In the lab, PdH (Fm-3m) shows a = 4.085 Å (fcc). HSE06 predicts that palladium hydride (Fm-3m) has a cell parameter a of 4.091 Å.